Calculated properties

RuNb2 (P-3m1, No. 164), at 4 GPa
functional: DFT-PBEsol
V/N: 15.7 A^3/atom

La4Se3SCl4 (Pm)
functional: PET-OMat-S (machine-learned potential)
V/N: 25.1 A^3/atom